DFT results

[hybrid DFT (HSE06)] BiLa₂Te (Fddd): density of states N(E) averaged over approximately E_F ± 0.4 eV = 0.409 states/eV per atom
[DFT (PBEsol)] TiZr₃Sb₂As₂ (P3m1), P3m1-type order, 20% pairs of dissimilar atoms: density of states N(E) averaged over approximately E_F ± 0.4 eV = 0.361 states/eV per atom
[hybrid DFT (HSE06)] Ni₄PdCoPt₂Si₄ (Amm2): density of states N(E) averaged over approximately E_F ± 0.4 eV = 0.199 states/eV per atom
[DFT (PBEsol)] Mg3HfRh8 (P3m1): density of states N(E) averaged over approximately E_F ± 0.4 eV = 0.725 states/eV per atom